DFT results

Cs2CeIn2As4 in C2/m | r2SCAN+rVV10 | average volume per atom 31.8 Å3/atom
cesium thallium zinc bromide (CsTlZnBr4) in No. 11 | r2SCAN+rVV10 shifted to the HSE06 gap | zero-frequency electronic refractive index 1.91 | high-frequency dielectric constant 3.65 | n at 589 nm 1.96 | long-wavelength birefringence 0.046 | double refraction for 589 nm light 0.051 | V-number 25
rubidium sodium neptunium fluoride (Rb3Na2NpF9) in No. 164 | r2SCAN+U | magnetization M 0.20 Bohr magnetons per atom
Sc-Mg-Ni compound Sc4MgNi in No. 216 | DFT-r2SCAN | interstitial electron count per f.u. 0.56
cesium neptunium selenide (Cs3NpSe4) in No. 65 | DFT-HSE06 | calculated Eg 0.94 eV
La2CuN2F2 in No. 139 | DFT-r2SCAN | G 60.7 GPa | modulus of elasticity 157 GPa | Poisson's ratio 0.29 | mass density 6.48 g/cm³ | bulk modulus B 126 GPa | universal elastic anisotropy (AU) 0.41
lanthanum carbide (La2C) in No. 166 | r2SCAN+rVV10 | 5d orbital population per La atom (occupied states) 2.1 | 4f orbital population per La atom (occupied states) 0.2 | EF-referenced center of mass of the occupied La 4f partial DOS -1.74 eV | 2p orbital population per C atom (occupied states) 3.0 | EF-referenced center of mass of the occupied C 2p partial DOS -1.97 eV
BaAg2SnSe3S in P1 | r2SCAN with spin–orbit coupling | band gap Eg including spin-orbit coupling (r2SCAN) 0.51 eV
PaMo6S8 in R-3 | r2SCAN shifted to the HSE06 gap | ordinary refractive index at 589 nm 4.53 | n (E ∥ c, λ = 589 nm) 4.85
rhodium iridium germanide (RhIrGe2) in No. 11, 193Ir Mössbauer spectrum | DFT-r2SCAN | δ(Ir) relative to metallic Ir -0.58 mm/s
dysprosium osmium silicide (DyOs2Si2) in No. 139 | DFT-r2SCAN | average imaginary part of the interband relative permittivity (800–2500 nm) 25
ZrAl2Si in I4/mmm | DFT-r2SCAN | N_4d(EF) of Zr in states/(eV·Zr atom) 0.75 | N_3p(EF) of Al in states/(eV·Al atom) 0.11 | N_3p(EF) of Si in states/(eV·Si atom) 0.45
lithium neptunium fluoride (LiNp2F8) in No. 12 | DFT-r2SCAN | calculated Eg 0.00 eV
lanthanum indium iridium oxide (LaInIrO6) in No. 163 | DFT-r2SCAN | electron effective mass m* 2.40 mₑ
cesium ytterbium gallium sulfide (CsYbGaS3) in No. 63 | DFT-HSE06 | calculated min. direct gap 0.76 eV
titanium nickel silicide (TiNi2Si3) in No. 139 | DFT-r2SCAN | mean Bader atomic volume of titanium 10.6 Å^3 | mean Bader atomic volume of nickel 14.3 Å^3 | mean Bader atomic volume of silicon 13.5 Å^3